Computed values

* MgSc2Al in Fm-3m: DFT-PBEsol compression modulus 68 GPa